DFT results

Task: estimate the r²SCAN result for Cu1 O12 Ru3 Sr4 (No. 229).
Answer: slope of ln(magnetic moment) vs. ln(volume) 0.73 and bulk modulus (K) 160 GPa

Q: What does r²SCAN+rVV10 give for Sc5SiTe5 (C2/m)?
A: The small-sphere absorption in water over the 400–700 nm range is 13 μm²/μm³ and the small-sphere absorption in water over the 700–1350 nm range is 4.3 μm²/μm³.